When SrMg2V2O8 (R3m) is calculated with PET-OMat-S (machine-learned potential) (remark: doubtful: the cell and its end members may not have kept one structure), the ΔE_mix vs. R-3m Sr3V2O8 and R-3m Mg3V2O8 is 115 meV per atom.